Calculated properties

PBEsol+D3 predicts that TlAlSe$_{2}$ (#140) has an elastic constant C44 of 18.45 GPa, a Poisson's ratio (Hill average) of 0.275, a longitudinal speed of sound in a polycrystal of 3.132 km/s, a transverse speed of sound in a polycrystal of 1.744 km/s and an elastic Debye temperature of 197.6 K. DFT-r2SCAN gives FrMnBr$_{3}$ (#194) (remark: not the ground state) an elastic constant C44 of 3.74 GPa, a largest spin moment on one atom of 4.603 μB, an orbital moment of the most magnetic element of 0.013 μB, a Poisson's ratio (Hill average) of 0.294, a longitudinal speed of sound in a polycrystal of 2.189 km/s and a transverse speed of sound in a polycrystal of 1.183 km/s. MACE-MPA-0+D3(BJ) (machine-learned potential) gives ScBi$_{2}$InO$_{6}$ (#146) an elastic constant C44 of 42.90 GPa and a Poisson's ratio (Hill average) of 0.327. PET-MAD-S 1.6 (machine-learned potential) gives Sc$_{3}$Zn$_{2}$Ga (#164) an elastic constant C44 of 35.50 GPa, a Poisson's ratio (Hill average) of 0.262, a longitudinal speed of sound in a polycrystal of 5.099 km/s, a transverse speed of sound in a polycrystal of 2.895 km/s and an elastic Debye temperature of 362.0 K. PET-OMat-S (machine-learned potential) predicts that TaPt8 (I4/mmm) has an elastic constant C44 of 111.6 GPa, a Poisson's ratio (Hill average) of 0.352, a longitudinal speed of sound in a polycrystal of 4.161 km/s, a transverse speed of sound in a polycrystal of 1.989 km/s and an elastic Debye temperature of 265.9 K. MACE-MPA-0 (machine-learned potential) predicts that SrMg$_{6}$Al$_{2}$ (#123) has an elastic constant C44 of 27.87 GPa, a Poisson's ratio (Hill average) of 0.286, a longitudinal speed of sound in a polycrystal of 5.330 km/s, a transverse speed of sound in a polycrystal of 2.918 km/s and an elastic Debye temperature of 334.5 K. PET-MAD-S 1.6 (machine-learned potential) gives Li4CaSb2 (R-3m) an elastic constant C44 of 19.58 GPa, a Poisson's ratio (Hill average) of 0.172, a longitudinal speed of sound in a polycrystal of 4.426 km/s, a transverse speed of sound in a polycrystal of 2.787 km/s and an elastic Debye temperature of 326.6 K. MACE-MPA-0 (machine-learned potential) predicts that Ti$_{2}$Fe (#139) has an elastic constant C44 of 49.98 GPa, a Poisson's ratio (Hill average) of 0.340, a longitudinal speed of sound in a polycrystal of 6.075 km/s, a transverse speed of sound in a polycrystal of 2.994 km/s and an elastic Debye temperature of 412.5 K. PET-OMat-S+D3(BJ) (machine-learned potential) gives GaGeSe (#166) an elastic constant C44 of 12.00 GPa and a Poisson's ratio (Hill average) of 0.257. PET-OMAD-S+D3(BJ) (machine-learned potential) gives GaAlSeS (#156) an elastic constant C44 of 13.66 GPa and a Poisson's ratio (Hill average) of 0.282. SevenNet-l3i5 (machine-learned potential) gives Cr$_{8}$Ru$_{5}$ (#166) an elastic constant C44 of 46.45 GPa, a Poisson's ratio (Hill average) of 0.380, a longitudinal speed of sound in a polycrystal of 5.814 km/s, a transverse speed of sound in a polycrystal of 2.558 km/s and an elastic Debye temperature of 365.9 K. SevenNet-0 (machine-learned potential) predicts that HfAg$_{5}$ (#123) has an elastic constant C44 of 30.58 GPa, a Poisson's ratio (Hill average) of 0.425, a longitudinal speed of sound in a polycrystal of 3.208 km/s, a transverse speed of sound in a polycrystal of 1.160 km/s and an elastic Debye temperature of 147.8 K. EAM (force field) predicts that Co$_{2}$NiAl$_{4}$ (#160) has an elastic constant C44 of 74.35 GPa, a Poisson's ratio (Hill average) of 0.342, a longitudinal speed of sound in a polycrystal of 5.959 km/s, a transverse speed of sound in a polycrystal of 2.919 km/s and an elastic Debye temperature of 414.8 K. PET-MAD-S 1.6 (machine-learned potential) predicts that Ru$_{2}$IrCuAl$_{2}$ (#123) has an elastic constant C44 of 133.6 GPa, a Poisson's ratio (Hill average) of 0.296, a longitudinal speed of sound in a polycrystal of 5.665 km/s, a transverse speed of sound in a polycrystal of 3.047 km/s and an elastic Debye temperature of 428.8 K. DFT-r2SCAN gives MgAg$_{2}$GeO$_{4}$ (#82) (remark: doubtful: the cell is unstable against strain in DFT) an elastic constant C44 of 7.81 GPa, a Poisson's ratio (Hill average) of 0.447, a longitudinal speed of sound in a polycrystal of 4.579 km/s, a transverse speed of sound in a polycrystal of 1.422 km/s and an elastic Debye temperature of 201.4 K. MACE-MPA-0 (machine-learned potential) gives BeCd3Te4 (I-42m) an elastic constant C44 of 21.86 GPa, a Poisson's ratio (Hill average) of 0.334, a longitudinal speed of sound in a polycrystal of 3.325 km/s, a transverse speed of sound in a polycrystal of 1.662 km/s and an elastic Debye temperature of 173.5 K. SevenNet-l3i5 (machine-learned potential) gives BaSc$_{2}$Ni$_{9}$ (#166) an elastic constant C44 of 50.86 GPa and a Poisson's ratio (Hill average) of 0.348. PET-OMat-S (machine-learned potential) predicts that Hf$_{2}$CrIn (#123) has an elastic constant C44 of 46.54 GPa, a Poisson's ratio (Hill average) of 0.350, a longitudinal speed of sound in a polycrystal of 3.697 km/s, a transverse speed of sound in a polycrystal of 1.777 km/s and an elastic Debye temperature of 221.7 K. PET-OMAD-S (machine-learned potential) predicts that WS$_{3}$ (#129) has an elastic constant C44 of 0.85 GPa and a Poisson's ratio (Hill average) of 0.281. SevenNet-l3i5 (machine-learned potential) gives IrRh$_{5}$Pt$_{4}$ (#123) an elastic constant C44 of 102.1 GPa and a Poisson's ratio (Hill average) of 0.363. DFT-PBEsol gives Sr$_{8}$N$_{4}$O (#216) an elastic constant C44 of 28.07 GPa, a Poisson's ratio (Hill average) of 0.324, a longitudinal speed of sound in a polycrystal of 4.148 km/s, a transverse speed of sound in a polycrystal of 2.118 km/s and an elastic Debye temperature of 243.4 K. PET-OMat-S (machine-learned potential) gives Ga$_{2}$SiSe (#122) an elastic constant C44 of 43.63 GPa, a highest zone-centre vibration of the computed cell of 392.0 cm⁻¹, a Poisson's ratio (Hill average) of 0.241, a longitudinal speed of sound in a polycrystal of 4.873 km/s, a transverse speed of sound in a polycrystal of 2.848 km/s and an elastic Debye temperature of 326.0 K. PET-OMat-S (machine-learned potential) gives Nb$_{2}$MoSi (#131) an elastic constant C44 of 81.80 GPa, a highest zone-centre vibration of the computed cell of 300.2 cm⁻¹, a Poisson's ratio (Hill average) of 0.291, a longitudinal speed of sound in a polycrystal of 6.373 km/s, a transverse speed of sound in a polycrystal of 3.458 km/s and an elastic Debye temperature of 454.8 K. SevenNet-0 (machine-learned potential) predicts that HfGe$_{2}$BiO$_{8}$ (#119) has an elastic constant C44 of 51.75 GPa, a Poisson's ratio (Hill average) of 0.328, a longitudinal speed of sound in a polycrystal of 5.702 km/s, a transverse speed of sound in a polycrystal of 2.883 km/s and an elastic Debye temperature of 411.0 K.